Calculated properties

gaseous WCl5⁻ (triplet, anion of: tungsten pentachloride) was studied in B2GP-PLYP-D3(BJ)//ωB97X-D3(BJ) (remark: the singlet is spin-contaminated, so the true gap is probably about twice this), where its electronic energy of the singlet state with respect to the triplet state equals 0.34 eV.
Within RPBE, a single Al adatom on the mixed Al–Au-terminated P21/m AuAl(10-1) surface (ideally cleaved surface, lowest-energy termination, cell angle β = 92°) (remark: the same calculation in r2SCAN missed its lab check on pure metals' adatoms; a lower path may exist; may depend on the cell's size; this ideal face wouldn't be stable in equilibrium) is found to have an E_m (⊥ [010]) of 0.93 eV.
Within HSE06 on r2SCAN+rVV10 geometries, Ga+Ta co-substituted ZrO2 with the tetragonal P42/nmc structure (cation-site fractions: 3.12% Ga, 3.12% Ta) (σ = 0, single SQS configuration, Zr30GaTaO64) (remark: the same calculation in r2SCAN+rVV10 missed its lab check) is found to have a total energy relative to the ferroelectric orthorhombic phase (Pca21) of 16.5 meV per formula unit.
Within r²SCAN, an O atom (bonded to 2 Ga and 1 Zn; 3.49 Å from the defect) at an O vacancy holding one H (charge +1; as H on metal; the missing O was bonded to 2 In and 2 Zn; nearest metals Zn at 1.8 Å, Zn at 1.9 Å, In at 2.2 Å, In at 2.6 Å and Ga at 3.4 Å) in amorphous In-Ga-Zn oxide (In:Ga:Zn = 2:1:2) (remark: such values missed their lab check; a learned potential made the glass) is found to have an electric quadrupole coupling constant C_Q of the O-17 nucleus of 3.79 MHz and a quadrupolar asymmetry of 0.34.
the gas-phase dissociation SiH(NH2)3⁺ → Si(NH2)3⁺ + H was studied in ωB97M-V//ωB97X-D3(BJ) (remark: not checked against measurements), where its fragmentation energy at 0 K equals 0.56 eV.
Within PW6B95-D3(BJ)//ωB97X-D3(BJ), the gas-phase reaction CH3CH2OH + cyclo[CH2SiH2CH2SiH2] → CH3CH2OSiH2CH2SiH2CH3 (second reactant: a molecular model of a carbosilane ring of two Si; surface modeled: a low-k organosilicate) (remark: not checked against measurements) is found to have a Δ‡H at 298 K (singlet PES, referenced to separated reactants) of 107.2 kJ/mol.
A Ga atom (neighbours O at 1.83, 1.88 and 1.88 Å; H at 1.58 Å; nearest metal Zn at 2.89 Å; 1.58 Å from the defect) at an O vacancy holding one H (charge +1; as H on metal; the missing O was bonded to 1 In, 2 Ga and 1 Zn; nearest metals Ga at 1.8 Å, Zn at 2.0 Å, Ga at 2.3 Å, In at 2.6 Å and In at 3.3 Å) in amorphous InGaZnO_x (In/Ga/Zn molar ratio 2/1/3) was studied in r²SCAN (remark: not checked against measurements; a learned potential made the glass; without the cell's charged background, about 0.2 eV higher per unit of positive charge; with the core hole its sign may differ), where its initial-state contribution to the Ga 1s binding energy shift from the average over Ga atoms in the defect-free film equals 0.26 eV and its Ga 1s BE shift (initial state only, same atom, defective minus pristine) equals 0.11 eV.
Within RPBE on r2SCAN geometries, solute Cu atoms in hafnium diboride (P6/mmm) (rich conditions defined by equilibrium with the elemental solids or by vacancy formation energies falling to zero, other intermetallic or compound phases disregarded) (remark: not checked against measurements; may not be converged with the cell's size; this route is in doubt) is found to have a Hf-rich equilibrium activation enthalpy of interstitial diffusion, with its most stable site as the zero of energy of 8.88 eV and a B-rich equilibrium activation enthalpy of interstitial diffusion, with its most stable site as the zero of energy of 8.28 eV.
The Ni(In) defect in bixbyite indium(III) oxide (Ia-3) (defect charge -1, spin quantum number 1, In lattice site coordinated to 6 O, ⟨d⟩ = 2.18 Å, point symmetry approx. S6) was studied in r2SCAN on HSE06 geometries, where its total spin-up minus spin-down population of the In atoms equals 0.01 electrons, its total spin-up minus spin-down population of the Ni atoms equals 1.70 electrons and its total spin-up minus spin-down population of the O atoms equals 0.29 electrons.
The V(Ga)–Ge(Ga) complex in wurtzite gallium(III) nitride (charge 0, spin 1, about C1 symmetry, nucleus: N with 3 Ga at 1.92 to 1.93 Å, 3.6 Å from the atom with the most spin) was studied in HSE, where its smallest-magnitude principal value of the ¹⁴N hyperfine tensor equals -0.41 MHz, its nitrogen-14 hyperfine interaction tensor eigenvalue with the middle absolute value equals -0.64 MHz, its A(¹⁴N) principal value (largest in magnitude) equals 56.7 MHz and its core-polarization contribution to the ¹⁴N isotropic hyperfine coupling constant equals -19.5 MHz.
Within ωB97M-V/SMD//B3LYP-D4 with no outer waters, the uncharged aqueous species [Ti(C5H7NO4)(OH)2(H2O)] (distorted octahedral, singlet, ligand bound by 1 amine N and 2 carboxyl O; ligand, in any protonation state: L-glutamate) is found to have an ε_HOMO of -10.345 eV, an E_LUMO (possibly a diffuse state) of 0.276 eV, a continuum-model energy of solvation of -154.7 kJ/mol and a dipole magnitude of 12.13 D.
Si on Al's site next to a vacancy of Al in alpha-Al2O3 (R-3c) (charge +1, spin 3/2, about C3 symmetry, nucleus: Al with 6 O at 1.84 to 1.99 Å, 1.87 Å from the atom with the most spin, mean of 3 alike) was studied in PBEsol on HSE06 geometries (remark: the ground state is unsure), where its ²⁷Al quadrupolar coupling constant equals -1.66 MHz and its Voronoi spin population of the atom equals -0.003 electrons.
a single gas-phase pair of neutral Mg and Cl atoms (energetically lowest electronic state obtained) was studied in scalar-relativistic r2SCAN, where its highest occupied molecular orbital energy at a separation of 0.9 Å equals -3.19 eV, its highest occupied molecular orbital energy at a separation of 1 Å equals -3.20 eV, its highest occupied molecular orbital energy at a separation of 1.1 Å equals -3.39 eV, its highest occupied molecular orbital energy at a separation of 1.2 Å equals -3.66 eV, its highest occupied molecular orbital energy at a separation of 1.3 Å equals -3.90 eV and its highest occupied molecular orbital energy at a separation of 1.4 Å equals -4.07 eV.
Within r²SCAN, a Zn atom (bonded to 4 O; 2.85 Å from the defect) at an O vacancy holding two H (charge 0; as two H on metals; the missing O was bonded to 3 In and 1 Zn; nearest metals In at 2.1 Å, Zn at 2.1 Å, In at 2.2 Å, In at 2.6 Å and Zn at 2.9 Å) in amorphous In-Zn mixed oxide with a molar In-to-Zn ratio of 1:3 (remark: such values missed their lab check; a learned potential made the glass; the sign means little, as η is near 1) is found to have a ⁶⁷Zn quadrupole coupling constant (C_Q) of -19.8 MHz and a quadrupolar asymmetry of 0.94.
Within harmonic transition-state theory on RPBE//rev-vdW-DF2, the reaction Si2H6* → SiH3SiH2* + H* on Ru(0001) precovered with 1.9 acac per nm² (1.59 nm² cell, acac: acetylacetonate) (remark: an adsorbate has partly split; it may split as it lands) is found to have a 200 °C forward rate constant, log10(k/s⁻¹) of 12.9, a 300 °C forward rate constant, log10(k/s⁻¹) of 12.9 and a 400 °C forward rate constant, log10(k/s⁻¹) of 13.0.
an unsupported (011) nanosheet comprising 3 cationic layers of orthorhombic Pca21-Hf0.5Zr0.5O2 (polar c axis, alternating Hf/Zr layers, bare surfaces named for the polarization before relaxation) was studied in r2SCAN+rVV10 (remark: not checked against measurements; the film left that phase as it relaxed, and what it became depends on the search), where its slab energy in excess of the bulk crystal divided by the total area of both surfaces equals 1.734 J m-2, its excess energy over the monoclinic bulk crystal (space group P21/c) equals 1390.8 meV per cation and its electron potential energy in vacuum outside the positive polar surface minus that outside the negative one equals -1.42 eV.